Calculated properties

- amorphous InGaZnO_x (In/Ga/Zn molar ratio 1/1/2), Ga atom (bonded to 4 O; 2.45 Å from the defect) at interstitial H (charge -1; as a hydroxyl; nearest metals Ga at 2.5 Å, Zn at 2.8 Å, In at 2.9 Å, Ga at 3.0 Å and Zn at 3.3 Å): LAK on r²SCAN geometries (remark: such values missed their lab check; a learned potential made the glass; metals trap two of the electrons, and in HSE06 such forms are almost never as stable as charge +1; includes a lasting rearrangement of the glass) quadrupole coupling C_Q of ⁷¹Ga -16.1 MHz
- amorphous Ga-Zn oxide (Ga:Zn = 1:1), Ga atom (bonded to 4 O; 3.92 Å from the defect) at an O vacancy (charge +2; the missing O was bonded to 1 Ga and 2 Zn; nearest metals Ga at 1.8 Å, Zn at 2.1 Å, Zn at 2.2 Å, Ga at 3.2 Å and Zn at 3.5 Å): r2SCAN (remark: such values missed their lab check; a learned potential made the glass) quadrupole coupling C_Q of ⁷¹Ga 14.8 MHz, field-gradient asymmetry η 0.70
- amorphous InGaZnO_x (In/Ga/Zn molar ratio 1/3/2), Ga atom (bonded to 5 O; 2.60 Å from the defect) at an O vacancy (charge +2; the missing O was bonded to 1 In, 1 Ga and 1 Zn; nearest metals Zn at 1.7 Å, Ga at 2.0 Å, In at 2.3 Å, Ga at 2.6 Å and Ga at 2.8 Å): r2SCAN (remark: such values missed their lab check; a learned potential made the glass) quadrupole coupling C_Q of ⁷¹Ga 17.9 MHz, field-gradient asymmetry η 0.74
- amorphous InGaZnO4 of low density (5.24 g/cm³), Ga atom (bonded to 4 O; 1.99 Å from the defect) at an O vacancy (charge +2; the missing O was bonded to 1 In and 2 Ga; nearest metals Ga at 1.9 Å, Ga at 2.0 Å, In at 2.6 Å, In at 3.0 Å and Zn at 3.5 Å): HSE06 on r²SCAN geometries (remark: such values missed their lab check; a learned potential made the glass) quadrupole coupling C_Q of ⁷¹Ga 21.4 MHz
- amorphous In-Ga-Zn oxide (In:Ga:Zn = 1:4:1), Ga atom (bonded to 4 O; 3.65 Å from the defect) at an O vacancy holding one H (charge +1; as H on metal; the missing O was bonded to 1 In and 2 Ga; nearest metals Ga at 1.7 Å, Ga at 1.9 Å, In at 2.2 Å, Ga at 3.4 Å and In at 3.4 Å): LAK on r²SCAN geometries (remark: such values missed their lab check; a learned potential made the glass) quadrupole coupling C_Q of ⁷¹Ga 13.1 MHz
- amorphous oxide of In and Ga in the atomic ratio 1:2, Ga atom (bonded to 4 O at 1.82 to 1.85 Å), non-defective cell, melt-quench realization 2: r2SCAN (remark: such values missed their lab check; a learned potential made the glass) quadrupole coupling C_Q of ⁷¹Ga -11.4 MHz, field-gradient asymmetry η 0.39
- amorphous InGaZnO_x (In/Ga/Zn molar ratio 1/3/6), Ga atom (bonded to 4 O at 1.83 to 1.91 Å), non-defective cell, melt-quench realization 1: r²SCAN with semicore states (remark: such values missed their lab check; a learned potential made the glass) quadrupole coupling C_Q of ⁷¹Ga 23.3 MHz
- non-crystalline Ga₂O₃, Ga atom (bonded to 5 O; 3.53 Å from the defect) at interstitial H (charge -1; as H on metal; nearest metals Ga at 1.7 Å, Ga at 1.8 Å, Ga at 2.6 Å, Ga at 3.2 Å and Ga at 3.4 Å): HSE06 on r²SCAN geometries (remark: such values missed their lab check; a learned potential made the glass; usually not the lowest form at this charge) quadrupole coupling C_Q of ⁷¹Ga 9.9 MHz
- amorphous In-Ga oxide (In:Ga = 1:5), Ga atom (bonded to 5 O; 3.67 Å from the defect) at an O vacancy (charge 0; the missing O was bonded to 1 In and 3 Ga; nearest metals Ga at 1.3 Å, In at 2.2 Å, Ga at 2.4 Å, Ga at 3.0 Å and In at 3.5 Å): HSE06 on r²SCAN geometries (remark: such values missed their lab check; a learned potential made the glass) quadrupole coupling C_Q of ⁷¹Ga -20.5 MHz
- amorphous oxide of Ga and Zn in the atomic ratio 5:1, Ga atom (bonded to 4 O; 2.31 Å from the defect) at an O vacancy (charge +2; the missing O was bonded to 3 Ga; nearest metals Ga at 2.3 Å, Ga at 2.3 Å, Ga at 2.6 Å, Ga at 2.8 Å and Ga at 3.5 Å): r2SCAN (remark: such values missed their lab check; a learned potential made the glass) quadrupole coupling C_Q of ⁷¹Ga -30.7 MHz, field-gradient asymmetry η 0.84
- amorphous InGaZnO_x (In/Ga/Zn molar ratio 1/2/1), Ga atom (bonded to 5 O; to 4 O without the defect; 3.91 Å from the defect) at interstitial H (charge -1; as a hydroxyl; nearest metals In at 2.5 Å, In at 2.6 Å, In at 2.6 Å, Ga at 2.9 Å and In at 3.0 Å): HSE06 on r²SCAN geometries (remark: such values missed their lab check; a learned potential made the glass; it may ionize in a larger cell; metals trap two of the electrons, and in HSE06 such forms are almost never as stable as charge +1; includes a lasting rearrangement of the glass) quadrupole coupling C_Q of ⁷¹Ga 13.8 MHz
- amorphous In-Ga-Zn oxide (In:Ga:Zn = 2:1:2), Ga atom (bonded to 5 O at 1.84 to 2.12 Å), defect-free, quenched sample 1: r2SCAN (remark: such values missed their lab check; a learned potential made the glass) quadrupole coupling C_Q of ⁷¹Ga 18.2 MHz, field-gradient asymmetry η 0.79
- amorphous InGaZnO_x (In/Ga/Zn molar ratio 3/1/2), Ga atom (bonded to 5 O; 3.77 Å from the defect) at interstitial H (charge +1; as a hydroxyl; nearest metals Ga at 2.7 Å, In at 2.8 Å, In at 2.8 Å, In at 2.8 Å and Zn at 2.9 Å): LAK on r²SCAN geometries (remark: such values missed their lab check; a learned potential made the glass; includes a lasting rearrangement of the glass; the sign means little, as η is near 1) quadrupole coupling C_Q of ⁷¹Ga 16.8 MHz
- amorphous InGaZnO_x (In/Ga/Zn molar ratio 2/1/1), Ga atom (bonded to 4 O; 3.66 Å from the defect) at interstitial H (charge +1; as a hydroxyl; nearest metals In at 2.4 Å, In at 2.5 Å, Ga at 2.6 Å, In at 2.8 Å and In at 3.0 Å): HSE06 on r²SCAN geometries (remark: such values missed their lab check; a learned potential made the glass) quadrupole coupling C_Q of ⁷¹Ga 22.6 MHz
- amorphous oxide of In and Ga in the atomic ratio 1:1, Ga atom (neighbours O at 1.81, 1.85 and 1.91 Å; H at 1.60 Å; nearest metal Ga at 2.89 Å; 1.6 Å from the defect) at an O vacancy holding one H (charge +1; as H on metal; the missing O was bonded to 1 In and 2 Ga; nearest metals Ga at 1.8 Å, In at 2.0 Å, Ga at 2.7 Å, Ga at 3.0 Å and In at 3.2 Å): HSE06 on r²SCAN geometries (remark: such values missed their lab check; a learned potential made the glass) quadrupole coupling C_Q of ⁷¹Ga -17.1 MHz, field-gradient asymmetry η 0.54
- amorphous In-Ga-Zn oxide (In:Ga:Zn = 4:2:3), Ga atom (bonded to 5 O at 1.83 to 2.06 Å), defect-free, quenched sample 3: LAK on r²SCAN geometries (remark: such values missed their lab check; a learned potential made the glass) quadrupole coupling C_Q of ⁷¹Ga -18.6 MHz